Calculated properties

We ran RPBE//r2SCAN+rVV10 on the reaction Ga(tfac)* + F* + Htfac(g) → Ga(tfac)2* + HF(g) (tfac = trifluoroacetylacetonate) at a top Ga atom (originally bonded to 3 F and 2 O) on fluorinated β-Ga2O3(010), with 11.6 F per nm² (1.37 nm² cell) (remark: not checked against measurements; a state may be metastable; the surface is metastable, as it has a lower form) and found that its energy of reaction for ligand uptake is 1.69 eV.

We ran transition-state theory on RPBE with PBEsol's prefactor on a single Ru adatom at an A step (with a square microfacet) of Rh(111) (remark: the same calculation in r2SCAN+rVV10 missed its lab check on barriers; functionals disagree on its spin) and found that its jump rate per path over the step edge to the lower terrace at 25 °C is 160 s⁻¹, its jump rate per path over the step edge to the lower terrace at 100 °C is 20000 s⁻¹, its jump rate per path over the step edge to the lower terrace at 250 °C is 4.6e+06 s⁻¹ and its jump rate per path over the step edge to the lower terrace at 400 °C is 9.5e+07 s⁻¹.

We ran B2GP-PLYP-D3(BJ)//ωB97X-D3(BJ) on the gas-phase dissociative electron attachment e⁻ + ZrCl2(OMe) → ZrCl(OMe)⁻ + Cl (remark: not checked against measurements) and found that its thermochemical reaction threshold ΔE(0 K) is 4.36 eV.

When the transition state of the gas-phase abstraction RhCl(CO)2 + SiH3 → Rh(CO)2 + SiH3Cl (doublet path) is calculated with ωB97X-D3(BJ), the r_Rh–Cl (breaking bond) is 2.38 Å, the Mayer bond order (MBO) of the Rh–Cl bond being broken is 0.50, the r(Si–Cl) for the bond being formed is 2.27 Å and the Si–Cl Mayer bond order (forming bond) is 0.72.

We ran HSE06 on r2SCAN geometries on an H atom (of a hydroxyl; nearest O at 1.010 and 1.57 Å; its O has Zn at 2.13 Å (which has 4 O), In at 2.19 Å (6 O), In at 2.20 Å (6 O)) at interstitial H (charge +1; as a hydroxyl; nearest metals Zn at 2.4 Å, Zn at 2.6 Å, In at 2.6 Å, In at 2.8 Å and In at 3.0 Å) in amorphous ternary oxide containing indium and zinc in a mole ratio of 1 to 1 (remark: such values missed their lab check, which had only other elements; a learned potential made the glass) and found that its ²H quadrupole coupling constant C_Q is 0.170 MHz and its asymmetry ηQ of the quadrupole coupling tensor is 0.06.

We ran r2SCAN+rVV10 on SiI₄/β-Si₃N₄(0001) with 6.0 NH₂ and 6.0 NH per nm² (adsorbed as the whole molecule, 0.67 per square nanometre) (remark: not checked against measurements) and found that its adsorbate binding energy Eb (more negative = stronger binding) is -0.54 eV.

When the aqueous cleavage of the Si-H bond of Si(SiH3)3-H (a cluster model of silicon) by acid hydrolysis with H3O⁺ (1 M etchant, +3 explicit H2O, direct reaction, no adduct formed) is calculated with PBE0-D3(BJ)/SMD//B3LYP-D4 (remark: this method missed its lab check; probably too high, as the hydronium must stay beside the bond), the ΔG of the reactant complex vs. separated reactants (25 °C) is 31.9 kJ/mol, the ΔG‡ vs. separated reactants (Si–O formation, Si–H cleavage, 3 H transfers, 25 °C) is 130.6 kJ/mol and the Gibbs free energy of the product complex relative to the separated reactants at 25 °C is 10.7 kJ/mol.

When a silicon dopant on an yttrium site (Si_Y) in cubic Y₂O₃ (charge -1, on the Y site with 6 O at 2.25 to 2.33 Å, atom: Y with 6 O at 2.25 to 2.47 Å and 1 Si at 2.90 Å, 2.9 Å from the defect) is calculated with PBEsol ΔSCF on r2SCAN geometries (remark: such values missed their lab check, which had only other elements), the Y 3d XPS chemical shift vs. the equivalent site in the defect-free crystal is -0.54 eV and the Y 3d core-level shift with respect to the site-averaged pristine bulk value is -0.46 eV.

When an ordered monolayer of the thiol C18H38S (R-SH → RS* + H*, R = octadecyl, H* on a surface anion) on clean anatase TiO₂(101) surface (grafting density 3.45 molecules/nm², 2 per simulation cell) is calculated with rev-vdW-DF2 (remark: this kind of calculation missed its lab check; protons moved, so the layer isn't quite the equation's product), the z_max(molecules) − z_max(uncoated surface), excluding H atoms is 15.6 Å.

We ran LAK on r2SCAN geometries on an O atom (bonded to 3 In; 2.98 Å from the defect) at an O vacancy holding one H (charge -1; as H on metal; the missing O was bonded to 3 In; nearest metals In at 2.0 Å, In at 2.6 Å, In at 2.9 Å, Zn at 3.1 Å and In at 3.6 Å) in low-density amorphous InGaZnO₄ (4.75 g/cm³) (remark: such values missed their lab check; a learned potential made the glass; metals trap two of the electrons, and in HSE06 such forms are almost never as stable as charge +1) and found that its C_Q (e²qQ/h) of ¹⁷O is 4.04 MHz.

We ran r2SCAN+rVV10 on the reaction La(acac)2* + F* → La vacancy + LaF(acac)2(g) at a top La atom (originally bonded to 9 F) on (0001) surface of LaF₃ (1.33 nm² slab cell) (remark: not checked against measurements; a state may be metastable) and found that its desorption energy of the volatile etch product is 5.61 eV.

When the perfect screw dislocation in Si [Fd-3m] (Burgers vector 1/2⟨110⟩, line along ⟨110⟩, core structure: shuffle set, in the middle of a six-membered ring, dipole array with cores 19 Å apart) is calculated with r2SCAN (remark: not checked against measurements), the dislocation core energy per unit length (core radius rc = b) is 0.590 eV/Å, the line energy of the dislocation, sum of core energy and elastic strain energy is 1.097 eV/Å, the prelogarithmic energy factor is 0.483 eV/Å and the ΔV/L of the dislocation is 0.1 Å³/Å.

When RuAl (CsCl structure) Σ3 (111)[11̄0] STGB containing interstitial O (GB solute coverage = 6.49 atoms nm⁻²) is calculated with r2SCAN, the nearest-neighbour O–Al spacing (minimum) is 1.95 Å, the nearest-neighbour O–Ru spacing (minimum) is 2.22 Å, the Bader charge of the O solute is -1.54 e and the change in grain boundary normal expansion with respect to the clean boundary is 0.08 Å.

We ran r2SCAN+rVV10//rev-vdW-DF2 on the reaction 1/2 [RuCl2(CO)3]2(g) → Ru(s) + Cl2(g) + 3 CO(g) (remark: this method missed its lab check, putting depositions too far uphill) and found that its reaction energy (electronic) is 5.40 eV, its Gibbs reaction energy at 200 °C, all gases at 1 bar each is 2.76 eV, its Gibbs reaction energy at 300 °C, all gases at 1 bar each is 2.26 eV and its Gibbs reaction energy at 400 °C, all gases at 1 bar each is 1.77 eV.

When the Zr-Ni-Ga compound ZrNiGa [P6̄2m] (r2SCAN-relaxed structure) is calculated with LAK, the a-axis ρ₀λ figure of merit in the constant-mean-free-path approximation is 317 ×10⁻¹⁶ Ω m², the c-axis ρ₀λ figure of merit in the constant-mean-free-path approximation is 8.96 ×10⁻¹⁶ Ω m² and the ρ×λ figure of merit (constant mean free path, from the isotropic average of the conductivity tensor) is 25.5 ×10⁻¹⁶ Ω m².

We ran PBEsol on the Sn impurity on the (111) surface of Cu [Fm3̄m] (surface: vicinal (332) (unreconstructed), step: B (close-packed, triangular microfacet), terrace width: 11.7 Å, line density: 1 Sn/7.6 Å of step, site: substitutional Sn_Cu in the step edge) and found that its z − z(unrelaxed step edge) is 0.25 Å, its lateral distance from the unrelaxed step edge (positive towards the lower terrace) is 0.13 Å and its nearest Sn–Cu separation is 2.60 Å.

We ran LDA on r2SCAN geometries on glide on (111) with slip vector 1/2[11̄0] in aluminum arsenide AlAs [F4̄3m] (shuffle-type slip, both in-plane axes shortened by 2%) (remark: not checked against measurements) and found that its unstable SFE with out-of-plane relaxation only is 980 mJ/m².

When RuO4 adsorbed on a full inhibitor layer of butyl(dimethylamino)dimethylsilane (bound by SiMe2(nBu)(NMe2) + H* → SiC6H15* + C2H7N; 2.1 per nm²), less one molecule per cell, on amorphous SiO₂ with 4.1 OH/nm² (in-plane cell area 1.45 nm²) is calculated with HSE06-D3(BJ)//r2SCAN+rVV10 (remark: not checked against measurements; one patch of a glass that a learned potential made; the slab has a lower form), the adsorption energy of the intact molecule, negative when bound is -0.57 eV.

We ran r2SCAN+rVV10 on gallium and niobium co-doped tetragonal-phase ZrO₂ (P42/nmc), at 12.5% and 12.5% of cation sites, respectively (stress-free, Zr₂₄Ga₄Nb₄O₆₄ SQS supercell, one configuration) (remark: not checked against measurements; the tetragonal cell is distorted, and is tetragonal only on average; the cell is held, and may deform if free) and found that its average high-frequency dielectric constant ε∞ is 5.11.

When a surface Si atom (bonded to 3 Si and 4 Ti, and to C of the adsorbate; 0.1 Å above the adsorbate-free surface's top heavy atom; one of 2 alike) beside intact adsorbed C2H4 on pristine (001) facet of C54-type TiSi₂ (at a coverage of 0.64/nm²) is calculated with RPBE ΔSCF on r2SCAN+rVV10 geometries (remark: its lab check passed, but had no case like this; the thin slab distorts; the surface is metastable, as it has a lower form), the Si 2p3/2 core-electron binding energy (CEBE) from EF on a scale anchored to one measured line is 99.38 eV and the Si 2p3/2 chemical shift referenced to the substrate's own Si 2p3/2 line is 0.30 eV.

When (Zn, Hf)-codoped w-AlN with Zn on 8.33% and Hf on 8.33% of cation sites ((0001) film, biaxial strain ε = 0%, one quasi-random cation arrangement in an Al₄₀Zn₄Hf₄N₄₈ cell) is calculated with r2SCAN+rVV10, the effective coordination number of nitrogen is 3.9 and the mean N bond length is 1.911 Å.

When O interstitial at the (111) ISF in Ge [Fd3̄m] (0 charge state, referenced to its preferred site in the bulk) is calculated with PBEsol on rescaled r2SCAN geometries (VASP) (remark: not checked against measurements), the segregation energy at a site with 2 germanium neighbours, 0.1 Å from the fault centre is -0.106 eV.

We ran r2SCAN on cubic SiC (3C, F-43m) doped with 4.5×10²⁰ cm⁻³ Al (0.926% of the C sites) (neutral dopants in a periodic supercell, undoped r2SCAN lattice parameters, without SOC) (remark: not checked against measurements) and found that its band velocity relative to the undoped band's (corrected for the array's band folding, valence band, at the level that one hole per dopant would reach) is 0.96, its spectral weight remaining in the unfolded VB where the Fermi level would lie for one hole per dopant is 82 %, its share of the band on Al (valence band, at the level that one hole per dopant would reach) is 0.2 % and its share of the band on the replaced atom before doping (valence band, at the level that one hole per dopant would reach) is 0.7 %.

When gaseous HfCl4(PMe3) (name: tetrachloro(trimethylphosphine)hafnium) is calculated with binary-encounter-Bethe (BEB) theory on Hartree-Fock orbitals with an ωB97M-V threshold (remark: not checked against measurements; Hartree-Fock's electronic state may differ from DFT's), the electron-impact total ionization cross section (TICS) at 70 eV is 27.1 Å², the electron-impact total ionization cross section (TICS) at 100 eV is 26.1 Å², the electron-impact total ionization cross section (TICS) at 200 eV is 20.4 Å², the electron-impact total ionization cross section (TICS) at 500 eV is 11.8 Å² and the electron-impact total ionization cross section (TICS) at 1000 eV is 7.10 Å².

We ran r2SCAN on Cl segregant at the Σ11 (113)[1-10] STGB in fcc Ir (site of lowest segregation energy, one solute atom per 0.86 nm²) and found that its distance from the Cl solute to the nearest Ir atom is 2.27 Å, its Bader charge of the Cl solute is -0.33 e and its Voronoi polyhedral volume of the Cl solute atom is 15.7 Å³.

When the reaction [C4H9S]* + Hf(NMe2)4 → NMe2* + [C4H9S]Hf(NMe2)3 (Hf(NMe2)4 = tetrakis(dimethylamido)hafnium) at a full inhibitor layer of butanethiol (bound by BuSH + OH* → C4H9S* + H2O; 3.1 per nm²) on amorphous Ta₂O₅ with 4.7 OH/nm² (in-plane cell area 1.27 nm²) is calculated with optB88-vdW//r2SCAN+rVV10 (remark: not checked against measurements; one patch of a glass that a learned potential made; the slab has a lower form), the ΔEr for non-interacting reactants going to non-interacting products is 0.04 eV.

When a shorted metal-ferroelectric-metal structure of Pca2_1 Hf₀.₅Zr₀.₅O₂(111) with Ru(0001) as top and bottom electrodes (6 cation planes thick, ordered alloy, hcp Ru strained to fit the film, abrupt single-domain model, polarization counted from cubic fluorite, with 1/2 O removed and 1/2 F added for each outermost cation at its top interface, polarized toward the top interface) is calculated with RPBE on r2SCAN+rVV10 geometries (remark: the same calculation in HSE06 missed its lab check), the Φn (P pointing away from the interface) is 1.59 eV, the electron injection barrier at the electrode to which the polarization points is 1.68 eV, the hole SBH at the interface on the tail side of the polarization vector is 2.52 eV and the hole Schottky barrier height with polarization pointing toward the interface is 2.42 eV.

When the reaction Sc(acac)2* + H* → Sc(acac)* + Hacac* on Sc/Si-terminated ScSi(010) (axes c < a < b) (Hacac: acetylacetone (enol), acac: acetylacetonate) is calculated with RPBE//rev-vdW-DF2 (remark: the program warned about an electronic state; the saddle is only one stage's, and another may be higher; DFT didn't follow the whole path), the barrier height from the separately adsorbed reactants is 3.47 eV.

We ran LAK on r2SCAN geometries on a Zn atom (bonded to 4 O; to 5 O without the defect; 2.30 Å from the defect) at interstitial H (charge +1; as a hydroxyl; nearest metals Zn at 2.3 Å, Ga at 2.5 Å, Zn at 2.5 Å, In at 2.6 Å and Zn at 2.9 Å) in amorphous In-Ga-Zn oxide (In:Ga:Zn = 1:1:4) (remark: such values missed their lab check; a learned potential made the glass; includes a lasting rearrangement of the glass) and found that its zinc-67 quadrupolar coupling C_Q is 19.6 MHz.

When a silicon dopant on an aluminum site (Si_Al) in alpha-Al₂O₃ (charge 0, spin 1/2, about C3 symmetry, nucleus: Si with 3 O at 1.73 Å, part of the defect and with the most spin) is calculated with HSE06 (remark: this charge is never the stable one; the isotropic part lacks core polarization), the isotropic hyperfine constant a(²⁹Si) is -2626 MHz and the anisotropic part b of the silicon-29 hyperfine interaction (where A∥ = a + 2b) is -44.9 MHz.

When an Al atom (bonded to 1 H at 1.61 Å and 4 O at 1.79 to 1.96 Å; bonded to the added H; 1.1 Å into the amorphous Al2O3 from the interface) at interstitial H (charge -1; 2.0 Å into the amorphous Al2O3 from the interface) in a stack of amorphous Al₂O₃ capped with amorphous ZrO₂ is calculated with HSE06 (remark: one small model of the interface; includes a wider rearrangement of the stack), the IAO atomic charge of aluminum in the electronic ground state is 1.11 e.

We ran PBEsol ΔSCF on r2SCAN+rVV10 geometries on a surface Si atom (bonded to H, Si and Ge, and to C of the adsorbate; 0.1 Å above the adsorbate-free surface's top heavy atom) beside reacted CO (inserted into a surface Ge-Si bond) on Si₀.₅Ge₀.₅(100)-(2×1) slab whose dimer atoms each carry one H (at a coverage of 0.82/nm²) (remark: one random arrangement of the alloy; other products may be lower) and found that its Si 2p3/2 core-electron binding energy (CEBE) from the adsorbate-free substrate's vacuum level on a scale anchored to one measured line is 104.27 eV and its Si 2p3/2 chemical shift referenced to the substrate's own Si 2p3/2 line is 0.19 eV.